With SevenNet-l3i5 (machine-learned potential), we obtain for BaSr2Sc2O6 (I4/mmm) a cell volume per atom of 16.3 A^3/atom.

Calculations on a neutral Cs vacancy in CsRbHgSn (Amm2) (32-atom cell, from the pure elements) with optB88-vdW (remark: doubtful: it includes the strain energy of another functional's geometry) yield a formation energy of 1.73 eV.

Calculations on Sb incorporated on the Te sublattice in Ga2S2Te (I4_1md) (site fraction 1/8) with BEEF-vdW (remark: doubtful: it includes the strain energy of another functional's geometry) yield a ΔE_sub of 1.15 eV.

With r2SCAN, we obtain for the Sc3NiAl5(10-10) surface (P-62m) (slab thickness = 5.8 Å) a surface formation energy of 1.63 J/m2.